Simulation summary

With PBEsol, we obtain for tin on the gallium site (Sn$_{\mathrm{Ga}}$) in GaN (gallium mononitride) (defect charge of +1) a shortest Sn–N distance around Sn (×3) of 2.04 Å, a radial force constant k$_r$ between Sn and each of its 3 nearest N neighbours of 12.4 eV/Å², a separation between tin and its 4th closest neighboring nitrogen atom of 2.05 Å and a k$_{stretch}$(Sn–N) for the 4th nearest N of 11.5 eV/Å².